First-principles data

At the TASK level, C54 TiGe2 (a shortest, b intermediate, c longest) (remark: not checked against measurements) shows a G/A (ballistic) across (001) of 0.473 ×10¹⁵ S/m², a G/A (ballistic) across (100) of 0.572 ×10¹⁵ S/m², a G/A (ballistic) across (010) of 0.490 ×10¹⁵ S/m², a G/A (ballistic) across (110) of 0.551 ×10¹⁵ S/m², a G/A (ballistic) across (101) of 0.540 ×10¹⁵ S/m² and a G/A (ballistic) across (011) of 0.522 ×10¹⁵ S/m².
At the LAK level, Cs2Cu5Se4 (Cmcm) (r2SCAN structure, axes a < c < b) shows a G/A (ballistic) across (001) of 0.0546 ×10¹⁵ S/m², a G/A (ballistic) across (100) of 0.265 ×10¹⁵ S/m², a G/A (ballistic) across (010) of 0.0254 ×10¹⁵ S/m², a G/A (ballistic) across (110) of 0.260 ×10¹⁵ S/m², a G/A (ballistic) across (101) of 0.257 ×10¹⁵ S/m² and a G/A (ballistic) across (011) of 0.0487 ×10¹⁵ S/m².
According to hybrid DFT (HSE06), Sc3Ni2Si3 (Cmcm) (r2SCAN-relaxed structure, a < b < c) has a G/A (ballistic) across (111) of 0.288 ×10¹⁵ S/m².
According to r2SCAN with spin–orbit coupling, tetragonal WSi2 (I4/mmm) (remark: not checked against measurements) has a G/A (ballistic) across (001) of 0.133 ×10¹⁵ S/m², a G/A (ballistic) across (100) of 0.125 ×10¹⁵ S/m², a G/A (ballistic) across (110) of 0.127 ×10¹⁵ S/m², a G/A (ballistic) across (101) of 0.141 ×10¹⁵ S/m², a G/A (ballistic) across (111) of 0.135 ×10¹⁵ S/m² and an average Sharvin conductance per unit area over all plane orientations of 0.142 ×10¹⁵ S/m².
According to LAK, LaAu (Cmcm) (r2SCAN structure, axes a < c < b) has a G/A (ballistic) across (111) of 0.475 ×10¹⁵ S/m².
According to DFT-PBEsol, cubic Laves phase Al2Lu (geometry optimized at the r²SCAN level) has a G/A (ballistic) across (001) of 0.525 ×10¹⁵ S/m², a G/A (ballistic) across (110) of 0.542 ×10¹⁵ S/m² and a G/A (ballistic) across (111) of 0.550 ×10¹⁵ S/m².
According to LAK, Ni5Al3 (Cmmm) (relaxed using the r2SCAN functional, c the shortest axis and b the longest) has a G/A (ballistic) across (111) of 0.608 ×10¹⁵ S/m².
According to DFT-PBEsol, C14 YOs2 (P63/mmc) (r2SCAN structure) has a G/A (ballistic) across (0001) of 0.831 ×10¹⁵ S/m², a G/A (ballistic) across (10-10) of 0.620 ×10¹⁵ S/m², a G/A (ballistic) across (11-20) of 0.630 ×10¹⁵ S/m² and a G/A (ballistic) across (10-11) of 0.721 ×10¹⁵ S/m².
At the DFT-PBEsol level, ScFeB4 (Pbam) (relaxed using the r2SCAN functional, c the shortest axis and b the longest) shows a G/A (ballistic) across (001) of 0.347 ×10¹⁵ S/m², a G/A (ballistic) across (100) of 0.340 ×10¹⁵ S/m², a G/A (ballistic) across (010) of 0.369 ×10¹⁵ S/m², a G/A (ballistic) across (110) of 0.342 ×10¹⁵ S/m², a G/A (ballistic) across (101) of 0.350 ×10¹⁵ S/m² and a G/A (ballistic) across (011) of 0.348 ×10¹⁵ S/m².
At the LAK level, I (Immm) (r2SCAN-relaxed structure, a < b < c) (remark: without dispersion, so weakly bound layers or chains may lie too far apart; the lattice has imaginary phonons at 295 K in one or more functionals) shows a G/A (ballistic) across (111) of 0.603 ×10¹⁵ S/m².
At the DFT-PBEsol level, Ta2Co (I4/mcm) (geometry optimized at the r²SCAN level) shows a G/A (ballistic) across (001) of 0.599 ×10¹⁵ S/m², a G/A (ballistic) across (100) of 0.593 ×10¹⁵ S/m², a G/A (ballistic) across (110) of 0.593 ×10¹⁵ S/m², a G/A (ballistic) across (101) of 0.604 ×10¹⁵ S/m² and a G/A (ballistic) across (111) of 0.616 ×10¹⁵ S/m².
At the TASK level, CrB-type ZrAl (Cmcm) (remark: not checked against measurements) shows a G/A (ballistic) across (111) of 0.693 ×10¹⁵ S/m² and an average Sharvin conductance per unit area over all plane orientations of 0.569 ×10¹⁵ S/m².
According to r2SCAN with spin–orbit coupling, beta-NbPd3 (Pmmn) (relaxed using the r2SCAN functional, c the shortest axis and b the longest) has a G/A (ballistic) across (001) of 0.260 ×10¹⁵ S/m², a G/A (ballistic) across (100) of 0.590 ×10¹⁵ S/m², a G/A (ballistic) across (010) of 0.193 ×10¹⁵ S/m², a G/A (ballistic) across (110) of 0.550 ×10¹⁵ S/m², a G/A (ballistic) across (101) of 0.437 ×10¹⁵ S/m² and a G/A (ballistic) across (011) of 0.259 ×10¹⁵ S/m².
According to DFT (r2SCAN), A15 Mo3Ga (Pm-3n) (r2SCAN structure) has a G/A (ballistic) across (001) of 0.608 ×10¹⁵ S/m², a G/A (ballistic) across (110) of 0.541 ×10¹⁵ S/m² and a G/A (ballistic) across (111) of 0.544 ×10¹⁵ S/m².
According to hybrid DFT (HSE06), Ca3Tl5 (Cmcm) (at the r2SCAN equilibrium geometry, lattice constants ordered b < a < c) has a G/A (ballistic) across (001) of 0.292 ×10¹⁵ S/m², a G/A (ballistic) across (100) of 0.291 ×10¹⁵ S/m², a G/A (ballistic) across (010) of 0.262 ×10¹⁵ S/m², a G/A (ballistic) across (110) of 0.293 ×10¹⁵ S/m², a G/A (ballistic) across (101) of 0.291 ×10¹⁵ S/m² and a G/A (ballistic) across (011) of 0.286 ×10¹⁵ S/m².
According to r2SCAN with spin–orbit coupling, Zr5Ir3 (P63/mcm) (geometry optimized at the r²SCAN level) has a G/A (ballistic) across (0001) of 0.455 ×10¹⁵ S/m², a G/A (ballistic) across (10-10) of 0.217 ×10¹⁵ S/m², a G/A (ballistic) across (11-20) of 0.217 ×10¹⁵ S/m² and a G/A (ballistic) across (10-11) of 0.395 ×10¹⁵ S/m².